Computed values

monoclinic CuGaO8W2 (space group P2), -1.5% biaxial strain in the (001) plane by DFT-PBE (remark: doubtful) -> mh* (harmonic average over directions) 3.173 m0
brownmillerite-type In2O5Sr2 by DFT-PBEsol (remark: doubtful) -> mh* (harmonic average over directions) 0.756 m0
GaInO3 II by DFT (LDA) -> mh* (harmonic average over directions) 1.596 m0
YYbAl2O6 (space group P-3m1), +2.4% shear strain between [1-100] and [0001] by DFT-r2SCAN (remark: 4f levels left out) -> mh* (harmonic average over directions) 1.181 m0
GeSi2N4 (space group Pm), -3% uniaxial strain along [100] by DFT-PBEsol -> mh* (harmonic average over directions) 1.162 m0, E_strain 7.988 meV/atom, uniaxial tensile stress (negative in compression) -7.357 GPa
tetragonal O4SiSn (space group P-42_1m), on the lattice of SnGeO4 by GLLB-SC -> mh* (harmonic average over directions) 2.643 m0
tetragonal aluminum niobate (AlNbO4) (space group P-4m2), at 10 GPa by DFT-PBEsol (remark: doubtful) -> mh* (harmonic average over directions) 1.081 m0
trigonal Cu2GaO4Sc (space group P-3m1), -3% biaxial strain in the (0001) plane by DFT-PBE (remark: doubtful) -> mh* (harmonic average over directions) 0.980 m0, E_strain 16.91 meV/atom
Si2N2O (space group Cmc21) by PBE+D3(BJ) -> mh* (harmonic average over directions) 2.354 m0
tetragonal NaPPdSe4 (space group I4/mcm), -1.5% biaxial strain in the (100) plane by DFT-PBEsol -> mh* (harmonic average over directions) 1.048 m0, E_strain 2.588 meV/atom, half-trace of the in-plane stress tensor (compression negative) -0.995 GPa
BaSrHf2O6 (space group Pmm2), +2% biaxial strain in the (100) plane by PBE+rVV10L (remark: doubtful) -> mh* (harmonic average over directions) 1.440 m0
orthorhombic BaCl2F2Sr (space group Imma), +0.75% uniaxial strain along [001] by DFT-r2SCAN -> mh* (harmonic average over directions) 1.731 m0, E_strain 0.103 meV/atom, uniaxial tensile stress (negative in compression) 0.307 GPa